DFT results

According to PET-OMat-S (machine-learned potential), Ba4Hg (space group I4/m) has an average volume per atom of 52.6 Å³/atom.

According to DFT-r2SCAN, tetragonal AuAlS2 (space group P42/m, no. 84) has an average volume per atom of 26.8 Å³/atom.